Calculated properties

Within HSE12s, Cu$_2$In (Fd-3m, No. 227) (remark: doubtful) is found to have a mean density of states in a window of roughly ±0.4 eV centred on E$_F$ of 0.226 states/eV per atom. IrAl$_3$ (Pnma, No. 62) was studied in DFT-HSE06, where its mean density of states in a window of roughly ±0.4 eV centred on E$_F$ equals 0.193 states/eV per atom. The point defect C$_\text{N}$ (site 2 of 5) in ordered Zr$_{0.375}$Ti$_{0.625}$N (F222, No. 22) (1 in 16) was studied in r2SCAN+rVV10, where its mean density of states in a window of roughly ±0.4 eV centred on E$_F$ equals 0.403 states/eV per atom. L21 MnFe$_2$Si was studied in DFT-PBEsol, where its mean density of states in a window of roughly ±0.4 eV centred on E$_F$ equals 0.827 states/eV per atom, its spin polarization near E$_F$ equals 84.11 % and its largest single-site spin moment (m$_{max}$) equals 2.400 μ_B. Within r2SCAN+D3(BJ)-ATM, a neutral Zr vacancy (site 2 of 2) in Zr3In (I4/mmm) (36-atom cell) is found to have a mean density of states in a window of roughly ±0.4 eV centred on E$_F$ of 0.929 states/eV per atom. Within r2SCAN+SOC, a neutral La-on-Pd antisite in LaScPd2 (P4/mmm) (32-atom cell) is found to have a mean density of states in a window of roughly ±0.4 eV centred on E$_F$ of 0.832 states/eV per atom. Fe$_2$CoNi$_4$ (R3m, No. 160) was studied in DFT-PBEsol, where its mean density of states in a window of roughly ±0.4 eV centred on E$_F$ equals 1.267 states/eV per atom, its spin polarization near E$_F$ equals -43.70 % and its largest single-site spin moment (m$_{max}$) equals 2.397 μ_B. Within HISS, the point defect Na$_\text{Ti}$ in γ-CuTi-type TiAg (1 in 16) is found to have a mean density of states in a window of roughly ±0.4 eV centred on E$_F$ of 0.335 states/eV per atom. Within r2SCAN+SOC, the point defect Zn$_\text{Ir}$ in pyrite IrO$_2$ (1 in 16) is found to have a mean density of states in a window of roughly ±0.4 eV centred on E$_F$ of 0.557 states/eV per atom. The neutral point defect V$_\text{Mg}$ (next to 1 La, 6 Mg and 3 Rh) in Mg$_9$LaRh$_3$ (P-1, No. 2) (26-atom cell) was studied in rev-vdW-DF2, where its mean density of states in a window of roughly ±0.4 eV centred on E$_F$ equals 0.528 states/eV per atom. The neutral point defect V$_\text{Cu}$ (site 3 of 7) in Cu$_{14}$ZnGe (Amm2, No. 38) (48-atom cell) was studied in SG4, where its mean density of states in a window of roughly ±0.4 eV centred on E$_F$ equals 0.308 states/eV per atom. NbV$_2$Ga$_2$ (P4/mbm, No. 127) was studied in DFT-PBEsol, where its mean density of states in a window of roughly ±0.4 eV centred on E$_F$ equals 0.602 states/eV per atom. Within DFT-HSE06, HfTe (P-6m2, No. 187) is found to have a mean density of states in a window of roughly ±0.4 eV centred on E$_F$ of 0.136 states/eV per atom. The neutral point defect Sr$_\text{La}$ (site 2 of 3) in SrLa$_5$In$_6$ (Immm, No. 71) (24-atom cell) was studied in DFT-PBEsol, where its mean density of states in a window of roughly ±0.4 eV centred on E$_F$ equals 0.754 states/eV per atom. Within DFT-r2SCAN, the point defect Zn$_\text{Pt}$ in Hf$_4$PtPd (P4/mmm, No. 123) (1 in 4) is found to have a mean density of states in a window of roughly ±0.4 eV centred on E$_F$ of 0.604 states/eV per atom. Within DFT-r2SCAN, TiNb$_2$Zn$_6$ (P6/mmm, No. 191) is found to have a mean density of states in a window of roughly ±0.4 eV centred on E$_F$ of 0.522 states/eV per atom. Se substituting for Te in Pd2MnTe4 (I41/amd) (1 in 16) was studied in vdW-DF-cx, where its mean density of states in a window of roughly ±0.4 eV centred on E$_F$ equals 0.659 states/eV per atom, its spin polarization near E$_F$ equals -12.01 %, its net μ$_{spin}$ per cell equals 10.35 μ_B and its largest single-site spin moment (m$_{max}$) equals 3.414 μ_B. MgPtNiAl (F-43m, No. 216) was studied in DFT-PBEsol, where its mean density of states in a window of roughly ±0.4 eV centred on E$_F$ equals 0.490 states/eV per atom. Within DFT (LDA), Au3Ag2 (I4/mmm) is found to have a mean density of states in a window of roughly ±0.4 eV centred on E$_F$ of 0.253 states/eV per atom. Hf$_2$Fe$_{12}$P$_7$ (P-6, No. 174) was studied in DFT-PBEsol, where its mean density of states in a window of roughly ±0.4 eV centred on E$_F$ equals 0.788 states/eV per atom, its spin polarization near E$_F$ equals 5.24 % and its largest single-site spin moment (m$_{max}$) equals 0.603 μ_B. Mn$_2$Al$_2$SiGe (Imma, No. 74) was studied in optPBE-vdW, where its mean density of states in a window of roughly ±0.4 eV centred on E$_F$ equals 0.522 states/eV per atom, its spin polarization near E$_F$ equals -43.47 % and its largest single-site spin moment (m$_{max}$) equals 1.609 μ_B. Sr$_2$Ir$_3$CuGa$_4$ (P-4m2, No. 115) was studied in BEEF-vdW, where its mean density of states in a window of roughly ±0.4 eV centred on E$_F$ equals 0.464 states/eV per atom. Within DFT-r2SCAN, the point defect Cd$_\text{Al}$ (next to 6 Al, 3 Co, 4 Rh and 1 Ru) in RuRh$_2$Co$_2$Al$_5$ (Cm, No. 8) (1 in 15) is found to have a mean density of states in a window of roughly ±0.4 eV centred on E$_F$ of 0.243 states/eV per atom. The point defect Sn$_\text{Ga}$ in Sc$_2$ZrGa$_2$ (P4/mbm, No. 127) (1 in 12) was studied in DFT-HSE06, where its mean density of states in a window of roughly ±0.4 eV centred on E$_F$ equals 0.861 states/eV per atom. Within DFT-r2SCAN, a neutral Se vacancy (next to 2 Cu) in a sheet of Cu2Sb2Se5 (36-atom cell) is found to have a mean density of states in a window of roughly ±0.4 eV centred on E$_F$ of 0.471 states/eV per atom. The point defect Pt$_\text{Pd}$ (10-fold site) in ScPd$_7$P$_2$ (I4/mmm, No. 139) (1 in 35) was studied in DFT-PBEsol, where its mean density of states in a window of roughly ±0.4 eV centred on E$_F$ equals 0.360 states/eV per atom. The neutral point defect V$_\text{Au}$ in AuNiSb (F-43m, No. 216) (24-atom cell) was studied in r2SCAN+SOC, where its mean density of states in a window of roughly ±0.4 eV centred on E$_F$ equals 0.568 states/eV per atom. The neutral point defect V$_\text{Al}$ (site 8 of 9) in Pt$_5$NiAl$_9$ (P3m1, No. 156) (45-atom cell) was studied in EV93, where its mean density of states in a window of roughly ±0.4 eV centred on E$_F$ equals 0.262 states/eV per atom. The point defect Ti$_\text{Ta}$ (site 1 of 2) in Ta$_4$Nb$_3$C$_7$ (R-3m, No. 166) (25% Ti) was studied in SOGGA, where its mean density of states in a window of roughly ±0.4 eV centred on E$_F$ equals 0.334 states/eV per atom. Co$_3$CuAl$_2$ (P4mm, No. 99) was studied in MS0, where its mean density of states in a window of roughly ±0.4 eV centred on E$_F$ equals 0.624 states/eV per atom, its spin polarization near E$_F$ equals -37.32 % and its largest single-site spin moment (m$_{max}$) equals 1.482 μ_B. The neutral point defect V$_\text{Mo}$ in ZrNbMoIr (F-43m, No. 216) (32-atom cell) was studied in HLE17, where its mean density of states in a window of roughly ±0.4 eV centred on E$_F$ equals 0.692 states/eV per atom. The point defect Ni$_\text{Nb}$ in 1T-NbSe$_2$ (11.1% Ni) was studied in HISS, where its mean density of states in a window of roughly ±0.4 eV centred on E$_F$ equals 0.349 states/eV per atom.